Simulation summary

4H-silicon carbide, vanadium on the Si site next to P on the Si site, 4H polytype, charge +1, spin 1/2, on the quasi-cubic site of Si and the quasi-cubic site of Si, about C1 symmetry, nucleus: C with 3 Si at 1.87 to 1.88 Å and 1 V at 1.98 Å, 1.98 Å from the atom with the most spin / PBEsol on HSE06 geometries / isotropic ¹³C hyperfine coupling constant -15.3 MHz / ¹³C anisotropic hyperfine parameter b (A∥ = a + 2b) 0.82 MHz / ∫(ρ↑ − ρ↓) dV over the atom's Voronoi cell -0.001 electrons
Sn on Ga's site with added H near the interface of amorphous Al2O3 on β-Ga2O3(-201), at a depth of 2.3 Å inside the β-Ga2O3, measured from interface 1 / r²SCAN (remark: one site in one model; its depth differs with its charge; not checked against measurements) / binding energy (positive if bound) relative to interstitial H 4.3 Å into the β-Ga2O3 (Fermi level at the VBM of β-Ga2O3) -0.29 eV / binding energy (positive if bound) relative to interstitial H 4.3 Å into the β-Ga2O3 (Fermi level at mid-gap of β-Ga2O3) -0.29 eV / binding energy (positive if bound) relative to interstitial H 4.3 Å into the β-Ga2O3 (Fermi level at the CBM of β-Ga2O3) -0.29 eV
gas-phase dissociative electron attachment e⁻ + CrO2(NEtMe)2 → CrO(NEtMe)2 + O⁻ / B2GP-PLYP-D3(BJ)//ωB97X-D3(BJ) (remark: not checked against measurements; the double hybrid and the other functionals disagree; spin-contaminated) / thermochemical onset at 0 K 5.38 eV
Te-substituted GaSb (F-43m, 1.56% Te occupancy on the Sb site, 2.7×10²⁰ cm⁻³), regular array of uncharged dopant atoms, r2SCAN+rVV10-optimized cell of the undoped host, spin-orbit effects omitted / r²SCAN (remark: not checked against measurements) / free-electron-to-donor ratio n/ND 1
H2O on Ru(0001) with 6.9 preadsorbed Cl atoms per nm², simulation cell of 1.02 nm² in the surface plane / RPBE//rev-vdW-DF2 (remark: the same calculation in rev-vdW-DF2 missed its lab check on clean surfaces) / Ead (negative = bound) -0.17 eV / coverage-induced change in adsorption energy from the clean surface (positive if weaker) 0.00 eV
a parallel bilayer of WGe2N4 in AbBcBbA AbBcBbA stacking, sites lettered from the bottom, anions in capitals / optB86b-vdW (remark: not checked against measurements) / E − E(AbBcBbA BcCaCcB) 69.98 meV per unit cell / vertical distance between the nearest atomic planes of adjacent layers 3.434 Å
monoclinic gallia, V_Ga–Hf_Ga pair, on Ga bonded to 4 O at 1.84 Å on average and Ga bonded to 4 O at 1.84 Å on average, magnetization 2 μB per cell at charge +2 and 1 μB per cell at charge +1 / HSE06 (remark: one charge is never the lowest (negative U); the pair isn't bound at some charges; such energies were too low in their lab check) / vertical optical emission energy, conduction band to defect, charge +2 before capture 0.42 eV
wurtzite aluminum nitride [P63mc], Mg_Al–Hf_Al pair, charge +1, spin 1/2, about Cs symmetry, nucleus: Al with 4 N at 1.89 to 1.90 Å, 2.85 Å from the atom with the most spin / HSE06 (remark: the isotropic part lacks core polarization) / ²⁷Al Fermi contact coupling A_iso 9.20 MHz / b(²⁷Al) = (A∥ − A_iso)/2 0.44 MHz